Calculated properties

crystal & space group & theory & remark & result \\
\hline
C$_8$H$_7$Co$_2$O$_6$P & Cc & r2SCAN+rVV10 & - & elastic tensor component C$_{44}$ 14.0 GPa; elastic tensor component C$_{55}$ 20.8 GPa; elastic tensor component C$_{66}$ 5.7 GPa; elastic tensor component C$_{15}$ -10.1 GPa; elastic tensor component C$_{25}$ 0.6 GPa; elastic tensor component C$_{35}$ -2.3 GPa \\
SrV$_2$F$_6$ & P-31m & r2SCAN+U & - & elastic tensor component C$_{11}$ 94.0 GPa; elastic tensor component C$_{12}$ 60.9 GPa; elastic tensor component C$_{13}$ 63.1 GPa; elastic tensor component C$_{33}$ 82.0 GPa; elastic tensor component C$_{44}$ 36.7 GPa; elastic tensor component C$_{15}$ 5.8 GPa \\
ordered Sr$_{0.5}$Ca$_{0.5}$SnS$_2$ & P2/m & r2SCAN+rVV10 & - & elastic tensor component C$_{11}$ 99.6 GPa; elastic tensor component C$_{12}$ 31.5 GPa; elastic tensor component C$_{13}$ 45.3 GPa; elastic tensor component C$_{22}$ 99.0 GPa; elastic tensor component C$_{23}$ 45.3 GPa; elastic tensor component C$_{33}$ 94.1 GPa \\
Ti$_2$VNiIr$_2$Al$_2$ & P-4m2 & r2SCAN & - & elastic tensor component C$_{11}$ 361 GPa; elastic tensor component C$_{12}$ 81.7 GPa; elastic tensor component C$_{13}$ 154 GPa; elastic tensor component C$_{33}$ 289 GPa; elastic tensor component C$_{44}$ 141 GPa; elastic tensor component C$_{66}$ 71.5 GPa \\
CaAg2CoF6 & P21/c & r2SCAN+U & - & elastic tensor component C$_{11}$ 112 GPa; elastic tensor component C$_{12}$ 77.5 GPa; elastic tensor component C$_{13}$ 63.9 GPa; elastic tensor component C$_{22}$ 116 GPa; elastic tensor component C$_{23}$ 58.1 GPa; elastic tensor component C$_{33}$ 118 GPa \\
In$_7$Bi & Fm-3m & r2SCAN & elastically unstable & elastic tensor component C$_{11}$ 38.7 GPa; elastic tensor component C$_{12}$ 42.6 GPa; elastic tensor component C$_{44}$ 8.3 GPa \\
Sr$_3$MgGe$_2$O$_8$ & C2/c & r2SCAN & - & elastic tensor component C$_{44}$ 50.0 GPa; elastic tensor component C$_{55}$ 44.6 GPa; elastic tensor component C$_{66}$ 61.9 GPa; elastic tensor component C$_{15}$ 3.3 GPa; elastic tensor component C$_{25}$ 11.2 GPa; elastic tensor component C$_{35}$ 3.6 GPa \\
Ca$_2$Pt$_2$P & C2/c & r2SCAN & - & elastic tensor component C$_{44}$ 34.1 GPa; elastic tensor component C$_{55}$ 32.6 GPa; elastic tensor component C$_{66}$ 53.9 GPa; elastic tensor component C$_{15}$ -3.2 GPa; elastic tensor component C$_{25}$ 4.4 GPa; elastic tensor component C$_{35}$ -9.7 GPa \\
Ni$_2$InTe$_3$ & P-3m1 & r2SCAN+rVV10 & - & elastic tensor component C$_{11}$ 118 GPa; elastic tensor component C$_{12}$ 35.3 GPa; elastic tensor component C$_{13}$ 31.8 GPa; elastic tensor component C$_{33}$ 63.7 GPa; elastic tensor component C$_{44}$ 20.8 GPa; elastic tensor component C$_{14}$ 11.4 GPa \\
GaTaO$_4$ & C2/m & r2SCAN & - & elastic tensor component C$_{46}$ -13.0 GPa \\
KLiZnO$_2$ & C2/m & r2SCAN & - & elastic tensor component C$_{11}$ 133 GPa; elastic tensor component C$_{12}$ 37.6 GPa; elastic tensor component C$_{13}$ 40.8 GPa; elastic tensor component C$_{22}$ 151 GPa; elastic tensor component C$_{23}$ 34.9 GPa; elastic tensor component C$_{33}$ 106 GPa \\
B-type Dy$_2$O$_3$ & - & r2SCAN & - & elastic tensor component C$_{46}$ 7.7 GPa \\